Formula  Space group  System  Method  Remark  Substitutional energy [eV]
Ag₃PdBa₂Sb₄  P4̄m2  substitutional Pb impurity at the Ag site (4-fold site), 1 in 12  rev-vdW-DF2  doubtful: it includes the strain energy of another functional's geometry  0.94
Ga₂AuAgSe₄  I4̄  substitutional Mg impurity at the Ag site, 1 in 5  PET-OMat-S (machine-learned potential)  -  -1.58
SnIn₂TeO₈  Cmmm  substitutional Bi impurity at the Sn site, 1 in 4  MS0  doubtful: it includes the strain energy of another functional's geometry  2.81
Al₂TaTi  P4/mmm  substitutional Zn impurity at the Al site, 1 in 16  SevenNet-0 (machine-learned potential)  -  0.41
A15 Cr₃Ge  -  substitutional Mg impurity at the Ge site, 1 in 8  r2SCAN meta-GGA  -  2.60
HgCu₂SiSe₂Te₂  C2  substitutional Cl impurity at the Se site, 1 in 8  PET-MAD-S 1.6+D3(BJ) (machine-learned potential)  -  0.23
GaZn₂LiSe₄  I4̄2m  substitutional Al impurity at the Ga site, 1 in 4  r2SCAN meta-GGA  -  -0.81
Cu2HgSnSeTe3  Cm  Br substituting for Se, 1 in 4  r2SCAN meta-GGA  -  0.26